r²SCAN+rVV10 with HSE06 band edges gives a CdSnAs₂(110)/BaS(100) junction a ΔEv (film relative to the substrate) of 1.58 eV and a ΔEc (film relative to the substrate) of -1.30 eV.
r²SCAN+rVV10 with HSE06 band edges gives a Ca₂ZnN₂(001)/orthorhombic BaTiO₃(100) junction a ΔEv (film relative to the substrate) of 1.73 eV and a ΔEc (film relative to the substrate) of -0.19 eV.
r²SCAN+rVV10 gives a ZnSe(100)/CuBr(100) junction, coincidence cell 2 (remark: not checked against measurements) a ΔEv (film relative to the substrate) of -1.37 eV and a ΔEc (film relative to the substrate) of -0.47 eV.
HSE06 + spin-orbit coupling gives the In₀.₅₆₂₅Al₀.₄₃₇₅As₀.₆₈₇₅Sb₀.₃₁₂₅/In₀.₂₅Al₀.₁₂₅Ga₀.₆₂₅As₀.₁₈₇₅Sb₀.₈₁₂₅ interface, coherently strained to (110)-oriented InAs a ΔEc (second layer relative to the first layer) of 0.194 eV, a ΔEv (first layer relative to the second layer) of -0.473 eV, a computed energy gap of the first layer of 0.838 eV and a computed energy gap of the second layer of 0.559 eV.